{"formula": "LiSrIrIn4", "sg": "P4/mmm", "xc": "DFT (r2SCAN)", "modulus of elasticity in shear [GPa]": 31, "E [GPa]": 78}
{"formula": "tetragonal Tb2Ti2O5S2", "sg": "I4/mmm, No. 139", "xc": "DFT (PBE)", "modulus of elasticity in shear [GPa]": 61, "E [GPa]": 160}